the gas-phase reaction Ir(EtCp)(C2H4)2 → Ir(EtCp)(C2H4) + C2H4 was studied in a collision-limit estimate on ωB97M-V//PBE0-D3(BJ) (remark: not checked against measurements), where its log10 of the upper-bound first-order rate constant (s⁻¹) in the high-pressure limit at 200 °C equals -3.0, its log10 of the upper-bound first-order rate constant (s⁻¹) in the high-pressure limit at 300 °C equals 0.8 and its log10 of the upper-bound first-order rate constant (s⁻¹) in the high-pressure limit at 400 °C equals 3.4.

the gas-phase reaction MoMeCl5 → MoCl5 + Me was studied in a collision-limit estimate on CCSD(T)//PBE0-D3(BJ) (remark: not checked against measurements), where its log10 of the upper-bound first-order rate constant (s⁻¹) in the high-pressure limit at 200 °C equals 11.6 and its log10 of the upper-bound first-order rate constant (s⁻¹) in the high-pressure limit at 300 °C equals 12.8.

the gas-phase reaction CrF4 → CrF3 + F was studied in a collision-limit estimate on PBE0-D3(BJ) (remark: not checked against measurements), where its log10 of the upper-bound first-order rate constant (s⁻¹) in the high-pressure limit at 200 °C equals -21.8, its log10 of the upper-bound first-order rate constant (s⁻¹) in the high-pressure limit at 300 °C equals -15.0 and its log10 of the upper-bound first-order rate constant (s⁻¹) in the high-pressure limit at 400 °C equals -10.1.

Within a collision-limit estimate on r2SCAN-D4//PBE0-D3(BJ), the gas-phase reaction Si(NHtBu)4 → Si(NHtBu)3 + NHtBu (remark: not checked against measurements) is found to have a log10 of the upper-bound first-order rate constant (s⁻¹) in the high-pressure limit at 200 °C of -22.2, a log10 of the upper-bound first-order rate constant (s⁻¹) in the high-pressure limit at 300 °C of -14.6 and a log10 of the upper-bound first-order rate constant (s⁻¹) in the high-pressure limit at 400 °C of -9.3.